Computed values

formula	symmetry	method	result
RhCo4Fe3	#123	r2SCAN meta-GGA	interband ε2 (0.5 eV) 61; interband ε2 (0.75 eV) 36; interband ε2 (1 eV) 34; interband ε2 (1.25 eV) 25; interband ε2 (1.5 eV) 22; interband ε2 (2 eV) 22
demicheleite-(Br) (bismuth sulfobromide)	-	r2SCAN+rVV10	elastic constant (C11) 38.1 GPa; elastic constant (C12) 14.9 GPa; elastic constant (C13) 16.7 GPa; elastic constant (C22) 66.9 GPa; elastic constant (C23) 21.6 GPa; elastic constant (C33) 31.6 GPa
CrFe2Br8	#8	r2SCAN+U+rVV10	nearest neighbours (Fe–Br) 2.29 Å; nearest neighbours (Cr–Br) 2.48 Å
Cs2CaVBr6	R-3m	r2SCAN+U+rVV10	mean electron effective mass 19.00 electron masses